{"compound": "a shorted capacitor of wurtzite AlN (0001) between Ru(0001) electrodes", "system": "8 cation planes thick, hcp Ru strained to fit the film, abrupt single-domain model, with 1/3 N removed for each outermost cation at its top interface, polarized away from the top interface", "method": "r2SCAN+rVV10", "remark": "not checked against measurements; includes any change in the interface's reconstruction", "energy change from the stoichiometric interface (relative to N2 at 0 K, uncorrected) [eV per N removed]": 2.99}